1. TiHfCN [P4/mmm]: r2SCAN a-axis lattice constant 3.127 Å, lattice parameter c 4.481 Å
2. AlCuZr [Imma], Hf at the Zr position, x_Hf = 12.5%: r2SCAN a-axis lattice constant 5.110 Å, b 5.237 Å, lattice parameter c 7.228 Å, doped-site bond distance d_avg, averaged over the 16 nearest neighbours 3.047 Å, relative change in volume per atom -0.339 %
3. Cu3RhMg4 [P4/mmm], Au at the Rh position, site fraction 1/4: r2SCAN a-axis lattice constant 4.413 Å, lattice parameter c 6.257 Å, doped-site bond distance d_avg, averaged over the 8 nearest neighbours 2.737 Å, relative change in volume per atom 1.299 %
4. Al16Pt7Ti6 [Fm-3m], Ni at the Pt position (site 1 of 2), site fraction 1/7: r2SCAN a-axis lattice constant 12.10 Å, doped-site bond distance d_avg, averaged over the 8 nearest neighbours 2.450 Å, relative change in volume per atom -1.550 %
5. layered hexagonal MoMgN2, Ga at the Mg position, site fraction 1/8: r2SCAN a-axis lattice constant 2.909 Å, lattice parameter c 10.57 Å, doped-site bond distance d_avg, averaged over the 6 nearest neighbours 2.123 Å, relative change in volume per atom 0.432 %
6. MnCo2 [Fd-3m], Fe substituting for Mn, 1 in 8: PBEsol a-axis lattice constant 6.521 Å, doped-site bond distance d_avg, averaged over the 16 nearest neighbours 2.726 Å, relative change in volume per atom -0.567 %
7. Mo3TaSe6Te2 [P-6m2], Bi at the Mo position (site 1 of 2), site fraction 1/12: r2SCAN+D3(BJ) a-axis lattice constant 3.418 Å, lattice parameter c 26.64 Å, doped-site bond distance d_avg, averaged over the 6 nearest neighbours 2.745 Å, relative change in volume per atom 2.873 %
8. MoTa2HfC4 [I-4m2], Sn at the Ta position (site 1 of 2), x_Sn = 25%: r2SCAN a-axis lattice constant 4.543 Å, lattice parameter c 8.959 Å, doped-site bond distance d_avg, averaged over the 6 nearest neighbours 2.292 Å, relative change in volume per atom 3.041 %
9. HgCd4SeTe4 [I-4]: r2SCAN a-axis lattice constant 10.23 Å, lattice parameter c 6.475 Å
10. Ru6CaP4 [P-6m2], Se at the P position (9-fold site), site fraction 1/12: r2SCAN a-axis lattice constant 6.962 Å, lattice parameter c 3.686 Å, doped-site bond distance d_avg, averaged over the 9 nearest neighbours 2.490 Å, relative change in volume per atom 1.080 %
11. Ni2Mo [Cmcm]: r2SCAN a-axis lattice constant 7.689 Å, b 4.487 Å, lattice parameter c 4.187 Å, D_calc 9.808 g/cm3, average distance from each atom to its closest neighbor 2.518 Å, shortest nearest-neighbor distance 2.516 Å
12. OsNaKCl6 [P312]: r2SCAN a-axis lattice constant 6.762 Å, lattice parameter c 6.569 Å
13. In7NP6 [Cm], As at the P position (site 3 of 3), site fraction 1/12: r2SCAN a-axis lattice constant 7.063 Å, b 28.79 Å, lattice parameter c 4.091 Å, doped-site bond distance d_avg, averaged over the 4 nearest neighbours 2.619 Å, relative change in volume per atom 0.717 %
14. Pd9Te16N2 [R3m], dopants far apart: r2SCAN a-axis lattice constant 11.82 Å, lattice parameter c 16.04 Å, shortest N···N pair distance d_min 5.455 Å
15. In3CuAg4 [P3m1]: r2SCAN a-axis lattice constant 3.097 Å, lattice parameter c 18.25 Å
16. Ag3RuCa2O6 [C2/m], Zn at the Ag position (3-fold site), site fraction 1/9: r2SCAN (remark: not the ground state) a-axis lattice constant 5.743 Å, b 10.02 Å, lattice parameter c 6.467 Å, doped-site bond distance d_avg, averaged over the 2 nearest neighbours 1.827 Å, relative change in volume per atom -0.598 %